Computed values

DFT-HSE06 gives the (101) surface of RhCo4Al5 (P4/mmm) (11.2 Å film) a N(E) within ~0.2 eV of EF of 0.231 states/eV per atom, a spin polarisation near the Fermi level of 7.64 % and a largest local spin magnetic moment μ_spin of 1.980 μ_B.
DFT-r2SCAN gives a fcc platinum(311) slab (thickness t = 4.7 Å) an E_surf of 1.90 J m⁻². Experiment gives Pt (Fm-3m) a mean surface energy of 2.28 J/m² (polycrystal).
PBEsol+DMFT predicts that WMoSTe2Se (Pm) has a maximum long-time d-shell magnetic moment in the paramagnetic phase of 0.062 μ_B and a max. instantaneous d moment of 1.752 μ_B.
AM05 predicts that a GaBN2(11-20) slab (P3m1) (thickness t = 8.6 Å) (remark: doubtful: it includes the strain energy of another functional's geometry) has an E_surf of 0.65 J m⁻².
r2SCAN+rVV10 predicts that substitutional Au on the Pd site (Au_{Pd}) in Ti2IrPdCu2Al2 (P-4m2) (site fraction 1/4) has a N(E) within ~0.4 eV of EF of 0.480 states/eV per atom.
DFT-HSE06 gives a ZrCuGa(110) slab (F-43m) (thickness t = 12.5 Å) (remark: doubtful: it includes the strain energy of another functional's geometry) an E_surf of 2.08 J m⁻².
r2SCAN+rVV10 predicts that SrScCuTe3 (P2_1/m) has a mh* (harmonic average over directions) of 0.441 m₀.
HISS+SOC predicts that a free-standing 2D crystal of ThNI (thorium nitride iodide) has an electron affinity χ of 2.48 eV.
DFT-HSE06 gives substitutional Ti on the Hf site (Ti_{Hf}) (next to 9 Au and 1 Pd) in Hf2PdAu3 (P4mm) (site fraction 1/8) a substitution energy of 0.59 eV.
OFR2 predicts that Nb5Se4 (I4/m) has a N(E) within ~0.4 eV of EF of 0.538 states/eV per atom.
DFT-HSE06 gives Y2ScInN4 (Pmm2) a calculated largest energy gap near the Fermi level of 1.834 eV and a calculated HOMO-LUMO energy gap ΔEHL of 1.834 eV.
DFT-r2SCAN predicts that Nb6AlSn (Pm-3) has a calculated band gap of 0.00 eV.
DFT-HSE06 gives MgCd5HgTe7 (P1) a calculated largest energy gap near the Fermi level of 1.439 eV and a calculated HOMO-LUMO energy gap ΔEHL of 1.439 eV.
vdW-DF3-opt1 predicts that a TcP3(010) slab (Pnma) (thickness t = 6.1 Å) has a vacuum work function of 4.95 eV.
TASK gives the (110) surface of Fr2TeS2 (Cmc21) (6.4 Å film) an electron affinity χ of 0.44 eV.
DFT-HSE06 predicts that a Ba2MgAu6Si(11-20) slab (R-3m) (thickness t = 6.7 Å) has a calculated band gap of 0.00 eV.
r2SCAN+rVV10 gives neutral Ni on the Cu site (Ni_{Cu}) (site 2 of 2) in Sc4NiCu3 (P4/mmm) (cell size N_atoms = 32) a N(E) within ~0.4 eV of EF of 0.693 states/eV per atom.
DFT-PBEsol predicts that substitutional Al on the Si site (Al_{Si}) in BaIr4Si4 (I4/m) (site fraction 1/12) has a substitution energy of 0.25 eV.
r2SCAN-L gives Sc8Ru2ZnCu (I4/mmm) (remark: doubtful: it includes the strain energy of another functional's geometry) an enthalpy of formation of -0.32 eV atom⁻¹.
DFT-HSE06 gives substitutional Mn on the Zr site (Mn_{Zr}) (6-fold site) in Zr3AlC2 MAX phase (P6_3/mmc) (site fraction 1/18) a N(E) within ~0.4 eV of EF of 0.228 states/eV per atom.
DFT-r2SCAN gives Te substituting for I (3-fold site) in Cs2Li3I5 (C2/m) (10% Te) a total magnetization of the cell of 1 μ_B and a largest local spin magnetic moment μ_spin of 0.511 μ_B.
PET-OMAD-S (machine-learned potential) gives Ir3Zn (I4/mmm) a bulk modulus of 316 GPa.
DFT-PBEsol gives Mo2S3 (P21/m) a N(E) within ~0.4 eV of EF of 0.410 states/eV per atom.
GAM predicts that neutral Ga on the P site (Ga_{P}) (next to 1 Ga and 3 In) in InGa2P3 (Pmn2_1) (24-atom simulation cell, with respect to the elemental phases) has a ΔEf of 2.44 eV.